Computed values

## Ca2SbBr (P-6m2), (11-20) surface, 10.6 Å film
SCAN results
calculated minimum direct band gap: 1.499 eV

## AlN (aluminum nitride), Ga dopant on an Al site, +2.4% (0001) epitaxial strain, dopant fraction 1/36
SevenNet-l3i5+D3(BJ) (machine-learned potential) results
substitution energy: 1.87 eV